## HfZr2NbN4 (hafnium zirconium niobium nitride) [R3m]
MACE-MPA-0 (machine-learned potential) results
remark: without LO-TO splitting
highest Γ-point phonon frequency: 483 1/cm

## B2 CoGa, (001) in-plane biaxial strain of -3%
PET-MAD-S 1.6 (machine-learned potential) results
remark: without LO-TO splitting
highest Γ-point phonon frequency: 260 1/cm